Calculated properties

Task: estimate the DFT-r2SCAN result for a (001) thin film of dicalcium cuprate (Ca₂CuO₃) (about 12 Å thick, with Mg for the outermost Ca) (remark: doubtful).
Answer: density of states within about 0.2 eV of the Fermi level 0.109 states/eV per atom